DFT results

compound, space group, case, theory, remark, energy of formation [eV per atom], experiment
cadmium tin phosphide chalcopyrite, -, -, PET-OMat-S (machine-learned potential), -, -0.11, "formation enthalpy = -89.8 kJ/mol, or -0.233 eV/atom"
orthorhombic FeCoPdNi, "Pmmm, #47", -, PET-OMat-S (machine-learned potential), -, -0.03, -
cubic iridium oxide, "Pa-3, #205", -, DFT-PBEsol, -, -0.81, "IrO2 (TiO2 type, P42/mnm): formation enthalpy = -57.7 kcal/mol (298 K)"
trigonal TiTaNbC3, "P3m1, #156", -, DFT-PBEsol, -, -0.77, -
rhombohedral SnBiSbSe4, "R3m, #160", "freestanding sheet, 1 monolayer", rVV10, -, -0.31, -
Ba2TiNbO6, P4/mmm, -, vdW-DF, doubtful: it includes the strain energy of another functional's geometry, -3.28, -
CsCl-type AlNi, -, -, DFT-PBE, -, -0.66, formation enthalpy = -118 kJ/mol
1T-hafnium disulfide, -, "freestanding sheet, 1 monolayer", DFT (LDA), -, -1.66, -
hexagonal La2O3, P-3m1, -, revPBE, doubtful: it includes the strain energy of another functional's geometry, -3.31, formation enthalpy = -1793 kJ/mol (trigonal)
rhombohedral TiBiRu2O6, "R3, #146", -, DFT-PBE, -, -1.35, -
B3 zinc oxide, -, -, MACE-MPA-0 (machine-learned potential), -, -1.57, "ZnO (zincite, P63mc): formation enthalpy = -348.3 kJ/mol (298 K)"
Pb2TiSnO6, I4mm, -, MACE-MPA-0 (machine-learned potential), -, -2.01, -
orthorhombic Pb4SnSeTe4, "Imm2, #44", -, DFT-PBEsol, doubtful: it includes the strain energy of another functional's geometry, -0.37, -
monoclinic NiCu4Al5, "Cm, #8", -, DFT-PBE, -, -0.32, -
monoclinic Mo3Co3SnGeSi2, "Pm, #6", -, DFT-PBEsol, -, -0.15, -
monoclinic Al3GaP2As2, "Pm, #6", -, DFT (LDA), -, -0.48, -